Computed values

Q: What does DFT (r2SCAN) give for Mg₂La₂Pd (space group I4/mmm, no. 139)?
A: The lattice constant a is 3.654 Å, the lattice constant c is 20.55 Å, the density is 5.240 g/cm³, the mean distance to the nearest neighbour is 3.118 Å, the shortest distance from Pd to its first shell of neighbours is 3.133 Å and the longest distance from Pd to its first shell of neighbours is 3.133 Å.